{"compound": "monoclinic C₄H₂O₄Pb", "space_group": "P2₁/c, monoclinic", "method": "r2SCAN+rVV10 shifted to the HSE06 gap", "refractive index at 589 nm (at 9° from a)": 1.85, "refractive index at 589 nm (along b)": 1.86, "refractive index at 589 nm (nearly perpendicular to the ab plane)": 2.02}